First-principles data

We ran LDA on a 3-layer stack of InSe in AbbA CaaC AbbA stacking (sites lettered from the bottom, anions in capitals, doped by two symmetric gates, carriers at 300 K, atoms held fixed) (remark: not checked against measurements; rough if the carriers fill a light pocket) and found that its E_F relative to the VBM (p_s = 3×10¹³ cm⁻²) is 14 meV, its E_F relative to the VBM (p_s = 1×10¹³ cm⁻²) is 50 meV, its E_F relative to the VBM (p_s = 0.3×10¹³ cm⁻²) is 84 meV, its Fermi level relative to the conduction band minimum at an electron density of 0.3×10¹³ cm⁻² is 72 meV, its Fermi level relative to the conduction band minimum at an electron density of 1×10¹³ cm⁻² is 154 meV and its Fermi level relative to the conduction band minimum at an electron density of 3×10¹³ cm⁻² is 428 meV.
We ran ωB97X-D3(BJ) on gaseous POCl3⁻ (doublet, anion of: phosphoryl chloride) and found that its lowest Hirshfeld spin population among the chlorine atoms is 0.10 and its highest Hirshfeld atomic spin density on any Cl atom is 0.26.
When the reaction SiCl3I* → SiCl2I* + Cl* on Si-terminated HfSi(210) (axes b < c < a) is calculated with RPBE//rev-vdW-DF2 (remark: it probably has a faster way to split; no saddle was found on the path; the top lies below the separated reactants or products), the E_max of the proposed path vs. gas-phase reactant is -0.79 eV.
We ran one-shot HSE06 on r2SCAN+rVV10 orbitals and geometries on a free-standing Hf0.5Zr0.5O2 slab (parent phase: tetragonal P42/nmc, orientation: (110), cation layers: 6) (indexed on a 3.6 × 3.6 × 5.2 Å cell, Hf and Zr in alternate planes, bare) (remark: not checked against measurements) and found that its bulk energy of the parent phase with respect to monoclinic P21/c bulk is 125.9 meV per cation.
We ran PBEsol on r2SCAN+rVV10 geometries on a free-standing ZrO2 slab (parent phase: monoclinic P21/c, orientation: (001), cation layers: 6) (at -3% biaxial strain, bare) (remark: not checked against measurements) and found that its surface formation energy (mean of both faces, relative to the equally strained crystal) is 1.40 J m-2, its ΔE vs. unstrained bulk m-phase (P21/c) is 437.9 meV per cation, its parent-crystal energy at the film's strain, referenced to the bulk monoclinic P21/c phase at zero strain is 69.0 meV per cation and its absolute vacuum-level difference between the two surfaces is 0.00 eV.
We ran HSE on Se on O's site in InGaZnO4 (space group P2/m) (with its cations ordered, on the O site with 1 Ga + 3 In neighbours at a mean 2.15 Å, net spin 0 μB at charge +4 and 1 μB at charge +3) (remark: it has rearranged away from the named sites; one charge is never the lowest (negative U); an unsure charge correction) and found that its transition level ε(4+/3+) measured from the VBM is 1.71 eV and its transition level ε(4+/3+) measured down from the CBM is 1.31 eV.
When a Zn atom (neighbours O at 1.94, 2.01, 2.03 and 2.14 Å; nearest metal In at 2.71 Å; 2.43 Å from the defect) at an O vacancy holding one H (charge 0; as H on metal; the missing O was bonded to 2 In, 1 Ga and 1 Zn; nearest metals Ga at 2.0 Å, In at 2.1 Å, In at 2.2 Å, Zn at 2.4 Å and In at 3.4 Å) in amorphous In-Ga-Zn-O (In:Ga:Zn = 5:1:3) is calculated with r²SCAN (remark: a learned potential made the glass; this form is never the stable one in HSE06), the s-orbital spin population in the atom's PAW sphere is 0.012 electrons, the on-site p spin magnetisation within the PAW radius is 0.028 electrons and the d contribution to the atomic spin moment inside the PAW sphere is 0.023 electrons.
When H interstitial in amorphous In-Ga-Zn-O (In:Ga:Zn = 1:2:1) (Fermi level at the conduction band minimum, against ½H2) is calculated with r²SCAN (remark: a learned potential made the glass; not checked against measurements; some of its traps are shallow in r2SCAN, and may ionise in a larger cell), the σ of the defect formation energy E^f over all sampled sites for q = -1 is 0.38 eV.
When TiF4 on θ = 0.25 ML O (fcc hollows, 2×2) on Ir(111) (coverage 0.98 per nm², intact) is calculated with r2SCAN+rVV10 (remark: not checked against measurements; partly dissociated, with a bond stretched by over 18%; a bond of the surface opens), the E_ads (negative for stable adsorption) is -0.85 eV.
We ran LAK on r2SCAN geometries on an O atom (bonded to 2 In, 1 Ga and 1 Zn; 3.40 Å from the defect) at interstitial H (charge +1; as a hydroxyl; nearest metals In at 2.6 Å, In at 2.7 Å, In at 2.7 Å, Zn at 2.8 Å and Ga at 3.2 Å) in amorphous In-Ga-Zn oxide (In:Ga:Zn = 2:1:1) (remark: such values missed their lab check; a learned potential made the glass) and found that its ¹⁷O C_Q is 1.90 MHz.
We ran r²SCAN on V_Si near the interface of 4H-SiC with SiO2 on both polar c-plane faces (3.8 Å into the 4H-SiC from interface 2, the C face, (000-1), of 4H-SiC against SiO2, at a site bonded to 4 C, Fermi level at the VBM of 4H-SiC, against Si) (remark: one site in one model; the defect moves or rebonds away from this site; not checked against measurements) and found that its formation energy (q = +2) is 4.78 eV, its formation energy (q = +1) is 5.63 eV and its formation energy (q = 0) is 7.21 eV.
We ran HSE on the Sc–vacancy complex (ScAl–VAl) in α-Al2O3 (space group R-3c, no. 167) (in the lowest form on its migration path) (remark: a rival form or path lies close; not checked against measurements) and found that its lowest principal value of the elastic dipole tensor for q = -3, E_F = E_VBM (positive = expansive) is 3.8 eV, its middle eigenvalue of the elastic dipole tensor, charge state -3, E_F at the valence band maximum (positive for lattice expansion) is 32.8 eV and its largest principal elastic dipole component, q = -3, Fermi level referenced to and set at the VBM (positive sign for lattice dilation) is 32.8 eV.
When Se on Au's site at the intrinsic stacking fault on (111) in Au (space group Fm-3m) is calculated with r2SCAN (VASP), the Bader charge of Se at the site nearest the fault plane is -0.1 e, the minimum Se–Au separation for the site nearest the fault plane is 2.859 Å, the Se off-site displacement (site nearest the fault plane) is 0.17 Å, the Q_Bader(Se), far from the fault is -0.1 e, the smallest selenium–gold separation well away from the fault is 2.942 Å and the off-center displacement of Se far from the fault is 0.00 Å.
When gaseous WCl2Br (name: bromodichlorotungsten) is calculated with ωB97M-V//ωB97X-D3(BJ) (remark: a ground state's spin is unsure), the ΔE_relax (cation, neutral geometry → cation geometry) is -0.28 eV.
We ran r²SCAN on annealed fcc Cu(111) surface with 12.4 randomly deposited O atoms per nm² (mean of 2 samples, 89 Å² surface cell) (remark: not checked against measurements; some of the deposited atoms didn't stay) and found that its share of surface-reflected electrons that conserve k∥ is 0.32 and its interband reflection probability of electrons is 0.00.
We ran rev-vdW-DF2 on r2SCAN+rVV10 geometries on 1H-MoSe2 monolayer, free-standing, with one top-side Se point vacancy and one Bi atom (remark: the same calculation in r2SCAN+rVV10 missed its lab check; the saddle is unconfirmed) and found that its energy of the transition state for crossing the sheet, with the free atom as zero is 3.46 eV and its energy at the through-sheet saddle point with respect to an adatom on the defect-free sheet is 3.85 eV.
When a free-standing HfO2 slab (parent phase: monoclinic P21/c, orientation: (-111), cation layers: 5) (with 3 HCl taken up on each face per 44 Å² cell) is calculated with r2SCAN+rVV10 (remark: not checked against measurements), the effective coordination number in cation layer 1 from the surface, averaged over both faces is 6.7, the effective coordination number in cation layer 2 from the surface, averaged over both faces is 6.7 and the effective coordination number in cation layer 3 from the surface, averaged over both faces is 6.7.
We ran RPBE on r2SCAN geometries on Al_i migration in Ta2N (space group P-31m, no. 162) (remark: not checked against measurements) and found that its migration barrier within the (001) plane is 1.57 eV, its migration energy for three-dimensional diffusion is 2.17 eV, its formation energy of the highest transition state for Al migration, referenced to bulk Al is 7.63 eV, its E_int − E_min, with E_int for the true interstitial and E_min for the lowest-energy form, on a host site is 0.16 eV and its activation energy for migration as a true interstitial, with no stop on a host atom's site is 1.41 eV.
When the band of the rock of CH3 bonded to Al (the 3rd highest in wavenumber of 3 such; one mode per cell) at the reacting site after the step Si-H* + AlMe3 → Si-AlMe2* + CH4 on H-terminated Si(100)-(2×1) (one H per dimer atom) (1.2 nm² cell) is calculated with GGA-PBEsol (remark: the product may have lower forms), the harmonic vibrational wavenumber ν̃ is 525 cm⁻¹.
When Al(CH3CH(CH2)CH3) adsorbed on Al-terminated RuAl(100) is calculated with rev-vdW-DF2 (remark: this method missed its lab check), the E_f [reference phases: Al(s), CH4(g), H2(g)] is 2.86 eV.
We ran RPBE//rev-vdW-DF2 on the reaction Ti(N(CH3)2)2(C2H5)Cl* → Ti(N(CH3)2)2(C2H4)Cl* + H* on Al-terminated γ-TiAl(110) (remark: further bonds break past the saddle) and found that its transition-state energy relative to the adsorbed reactant is 0.59 eV.
We ran HSE06 on r2SCAN+rVV10 geometries on polar orthorhombic (Pca2_1) HfO2, Y on 6.25% of cation sites, Ti on 3.12% of cation sites, compensating O vacancies on 1.56% of O sites (stress-free, one quasi-random Hf29Y2TiO63 cell, uniform polarization reversal through the tetragonal structure) (remark: not checked against measurements; the tetragonal structure is distorted) and found that its barrier height for polarization switching is 46.8 meV per formula unit.
We ran r2SCAN with HSE06 band edges + a hydrogenic model with r2SCAN's band mass on interstitial B in rutile SnO2 (space group P42/mnm) (in the growth that favours it most, with chemical potentials relative to the elements of -2.24 eV for B) (remark: a lower state may be missing; not checked against measurements) and found that its defect formation energy at the valence band maximum (q = +2) is -3.37 eV, its defect formation energy at the valence band maximum (q = +1) is -0.61 eV and its defect formation energy at the valence band maximum (q = 0) is 2.21 eV.
We ran r2SCAN+rVV10 on the reaction O(g) → O(surface) on initially bare Pt(111), after adsorbing 22.5 O per nm² (0.80 nm² cell) (remark: this method missed its lab check; a rebuilt layer, which a real surface needn't reach; r2SCAN+rVV10's magnetism here may be an artefact) and found that its mean reaction energy between zero coverage and this coverage is -3.69 eV.
When O–Si bond cleavage in adsorbed SiO, leaving O* and Si*, on RhAl(110) with mixed Al/Rh termination is calculated with rev-vdW-DF2, the transition-state O–Si bond length for the bond being broken is 2.58 Å, the imaginary frequency of the transition state (magnitude, rigid slab) is 121 cm⁻¹, the Q_ads^TS (Bader, net) is -0.90 e and the ZPE difference between transition state and initial state is -0.04 eV.
We ran transition-state theory on rev-vdW-DF2//r2SCAN+rVV10 on isopropoxodimethylaluminium adsorbed on a full inhibitor layer of bis(dimethylamino)dimethylsilane (bound by SiMe2(NMe2)2 + H* → SiC4H12N* + C2H7N; 2.1 per nm²) on amorphous SiO2 with 4.1 OH per 100 Å² of surface (1.45 nm² cell, gas at 10 Pa) (remark: not checked against measurements; one patch of a glass that a learned potential made; the slab has a lower form; with estimated vibrations) and found that its log10 of the equilibrium fractional coverage by the intact molecule at 250 °C, ignoring reactions is -5.2.
We ran PBE0-D3(BJ)//ωB97X-D3(BJ) on the O2CH⁺ (isomerized) + Mo + 2e⁻ channel in electron-impact ionization of gas-phase Mo(O2CH) (remark: not checked against measurements) and found that its thermodynamic threshold (T = 0 K) is 11.16 eV.
We ran LDA on Hf0.5Zr0.5O2 (polar orthorhombic Pca2₁) doped with Be on 3.12% of the cation sublattice and charge-balanced by vacancies on 1.56% of O sites ((001) film at 0% biaxial strain, one quasi-random Zr16Hf15BeO63 cell) (remark: not checked against measurements) and found that its mean static relative permittivity at constant strain is 22.5, its κ along the surface normal of the film (static, fixed strain) is 23.7, its mean optical dielectric constant is 5.23, its clamped static relative permittivity along a (long axis) is 19.5, its static relative permittivity ε_r along the b axis at constant strain is 24.4 and its static dielectric constant along the polar c axis at fixed strain is 23.7.
We ran r2SCAN+rVV10 on wurtzite GaN with 33.3% In on the cation sublattice ((0001) film at -3% biaxial strain, one quasi-random Ga32In16N48 cell, uniform polarization reversal through the layered hexagonal structure) and found that its mean anion displacement relative to the cations is 1.436 Å and its average dynamical charge per anion along the switching path is -2.88 e.
When Zr2NiP2 (space group P63/mmc) (r2SCAN structure) is calculated with r2SCAN with spin–orbit coupling, the specific Sharvin conductance, (0001) plane is 0.154 ×10¹⁵ S/m², the specific Sharvin conductance, (10-10) plane is 0.173 ×10¹⁵ S/m², the specific Sharvin conductance, (11-20) plane is 0.170 ×10¹⁵ S/m² and the specific Sharvin conductance, (10-11) plane is 0.173 ×10¹⁵ S/m².
We ran B2GP-PLYP-D3(BJ)//ωB97X-D3(BJ) on F⁺ fragment ion production via e⁻ + BFCl → BCl + F⁺ + 2e⁻ in the gas phase (remark: not checked against measurements) and found that its thermodynamic threshold (T = 0 K) is 22.84 eV.
When the initial uptake of Mo(CO)6 with no inhibitor on clean Cu(111) vs. amorphous SiO2 with 4.1 OH/nm² (precursor at 10 Pa) is calculated with transition-state theory on rev-vdW-DF2//r2SCAN+rVV10 (no better than guessing on published processes) (remark: this method missed its lab check on sticking probabilities; first steps on ideal surfaces, not a film's selectivity; one patch of a glass that a learned potential made; the limits are for a further step that takes 1 s or no time; the slab has a lower form; this approach missed its lab check on selectivity; uptake on Cu(111) may be too high), the lower limit of log10 r_uptake(Cu(111)) − log10 r_uptake(SiO2) at 150 °C is 7.3, the lower limit of log10 r_uptake(Cu(111)) − log10 r_uptake(SiO2) at 250 °C is 3.5, the lower limit of log10 r_uptake(Cu(111)) − log10 r_uptake(SiO2) at 350 °C is 0.9, the upper limit of log10 of the uptake rate on Cu(111) over that on SiO2 at 150 °C is 11.6, the upper limit of log10 of the uptake rate on Cu(111) over that on SiO2 at 250 °C is 10.3 and the upper limit of log10 of the uptake rate on Cu(111) over that on SiO2 at 350 °C is 9.3.